clean Ru(10-10) surface after uptake of 2.2 N atoms/nm², surface area of 0.92 nm² per cell by r²SCAN+rVV10 (remark: from a provisional projection; r2SCAN+rVV10's magnetism here may be an artefact) → ICOHP_avg,before of retained Ru–Ru back bonds for surface Ru that ends up bonded to 1 added N -1.61 eV, ⟨ICOHP⟩ of intact Ru–Ru backbonds, after modification, surface Ru with 1 added N -1.39 eV